DFT results

1. Pt$_2$Pd$_2$Te$_6$SeS (space group Cm): optB88-vdW (remark: doubtful: it includes the strain energy of another functional's geometry) ΔH$_f$ -0.32 eV/atom
2. Sc6As3Te2Se (space group C2/m): PBEsol ΔH$_f$ -1.43 eV/atom
3. SrAl2S4 (space group I422): revTPSS ΔH$_f$ -1.51 eV/atom
4. Hf3ZrZn2In2 (space group I4mm): r²SCAN+rVV10 ΔH$_f$ -0.26 eV/atom